Computed values

stannite-type CZTS, Hf incorporated on the Sn sublattice (Hf_Sn), dopant: Hf, 12.5%
functional: DFT (PBEsol)
calculated electronic gap between occupied and empty levels: 0.131 eV